With DFT (PBE), we obtain for a neutral Ti-on-Ga antisite in Ti4GaAlC2 [P-6m2] (32-atom cell) an average outward movement of the atoms coordinating the defect site of 0.008 angstrom and a largest host-atom relaxation distance of 0.047 angstrom.

Calculations on the neutral V_Ge defect in ordered Ge0.125Si0.875 [R3m, no. 160] (32-site supercell) with DFT-LDA yield an average outward movement of the atoms coordinating the defect site of -0.197 angstrom and a largest host-atom relaxation distance of 0.279 angstrom.

With DFT (PBEsol), we obtain for the neutral Ga_As defect (next to 1 Ga and 3 In) in ordered In0.5Ga0.5As [P3m1, no. 156] (32-site supercell) an average outward movement of the atoms coordinating the defect site of -0.006 angstrom and a largest host-atom relaxation distance of 0.098 angstrom.

With DFT (PBEsol), we obtain for the neutral V_Be defect in BeCTeTi [R3m, no. 160] (28-site supercell) an average outward movement of the atoms coordinating the defect site of 0.346 angstrom and a largest host-atom relaxation distance of 2.129 angstrom.